Computed values

Task: estimate the vdW-DF-cx result for ThSe3 [P2_1/m].
Answer: magnetic moment 0.00 μ_B/atom

Q: What does DFT-r2SCAN give for NdCdPO [R-3m] (remark: 4f moments left out)?
A: The magnetic moment is 0.00 μ_B/atom.

Q: What does r2SCAN+rVV10 give for Ta3Sb [Pm-3n]?
A: The magnetic moment is 0.00 μ_B/atom.

Task: estimate the DFT-r2SCAN result for CuAl7As8 [F-43m].
Answer: magnetic moment 0.00 μ_B/atom

Q: What does DFT-r2SCAN give for GdCo2Ge2 [I4/mmm]?
A: The magnetic moment is 0.00 μ_B/atom.

Task: estimate the DFT-r2SCAN result for Ti6CP2 [C2/m].
Answer: magnetic moment 0.00 μ_B/atom

Task: estimate the DFT-r2SCAN result for SrCN2 [I4/mcm].
Answer: magnetic moment 0.00 μ_B/atom

Q: What does r2SCAN+rVV10 give for CsInSiO4 [Imm2]?
A: The magnetic moment is 0.00 μ_B/atom.

Q: What does DFT-r2SCAN give for NdCdSn [Pnma] (remark: 4f moments left out)?
A: The magnetic moment is 0.00 μ_B/atom.

Task: estimate the DFT-PBE result for NbRh5 [R-3m].
Answer: magnetic moment 0.00 μ_B/atom

Task: estimate the DFT-r2SCAN result for Ba3Sc4O9 [R-3].
Answer: magnetic moment 0.00 μ_B/atom

Q: What does DFT-r2SCAN give for Ni2Ga2Si [I4/mmm]?
A: The magnetic moment is 0.00 μ_B/atom.

Task: estimate the DFT-r2SCAN result for Li3AgTe2 [Ibam].
Answer: magnetic moment 0.00 μ_B/atom

Q: What does DFT (LDA) give for V2Mo5S13 [R3]?
A: The magnetic moment is 0.00 μ_B/atom.

Q: What does r2SCAN+rVV10 give for Zn2SiSe4 [I-4]?
A: The magnetic moment is 0.00 μ_B/atom.

Task: estimate the rev-vdW-DF2 result for Li3CuO2 [Ibam].
Answer: magnetic moment 0.00 μ_B/atom

Q: What does DFT-PBE give for SrAgAs [P6_3/mmc]?
A: The magnetic moment is 0.00 μ_B/atom.

Task: estimate the DFT-PBE result for CsIr2GaSi [I4mm].
Answer: magnetic moment 0.00 μ_B/atom

Task: estimate the r2SCAN+rVV10 result for UV2O8 [C2/m].
Answer: magnetic moment 0.00 μ_B/atom

Task: estimate the DFT-PBEsol result for BaRh2 [P4332].
Answer: magnetic moment 0.00 μ_B/atom

Task: estimate the DFT-r2SCAN result for Rb8Sb2O9 [P-1].
Answer: magnetic moment 0.00 μ_B/atom

Task: estimate the r2SCAN+rVV10 result for SnRu6Mo12Se24 [P-1].
Answer: magnetic moment 0.00 μ_B/atom

Q: What does DFT-r2SCAN give for ordered Na2Ba0.5Sr0.5O2 [P-3m1]?
A: The magnetic moment is 0.00 μ_B/atom.

Q: What does DFT-r2SCAN give for ScFeSi [Pnma]?
A: The magnetic moment is 0.00 μ_B/atom.

Task: estimate the r2SCAN+rVV10 result for gamma-CsPbI3 [Pnma].
Answer: magnetic moment 0.00 μ_B/atom

Q: What does r2SCAN+rVV10 give for spinel MgAl2S4?
A: The magnetic moment is 0.00 μ_B/atom.

Task: estimate the r2SCAN+U result for AgCdCr2O8 [C2/m].
Answer: magnetic moment 0.00 μ_B/atom

Task: estimate the DFT-r2SCAN result for Rb2KLaF6 [P2_1/c].
Answer: magnetic moment 0.00 μ_B/atom

Task: estimate the DFT-r2SCAN result for ZnBeS2 [I-42d].
Answer: magnetic moment 0.00 μ_B/atom

Task: estimate the r2SCAN+rVV10 result for CsRu2As2 [I4/mmm].
Answer: magnetic moment 0.00 μ_B/atom

Task: estimate the DFT-r2SCAN result for Li2SrTiS4 [I-42m].
Answer: magnetic moment 0.00 μ_B/atom

Task: estimate the HSE06+D3 result for BaPb(BO3)2 [R-3].
Answer: magnetic moment 0.00 μ_B/atom